crystal  case  method  isotropic ¹⁷O hyperfine constant A_iso [MHz]  electron–nuclear dipolar coupling constant T for ¹⁷O (A∥ = A_iso + 2T) [MHz]  ¹⁷O CQ [MHz]  site spin magnetisation (Voronoi-cell integration) [electrons]
α-quartz silica  Nb_Si, charge -1, spin 1, about C2 symmetry, nucleus: O with 2 Si at 1.61 to 1.62 Å, 3.53 Å from the atom with the most spin, mean of 2 alike  PBEsol on HSE06 geometries  -1.91  -0.22  -5.28  0.005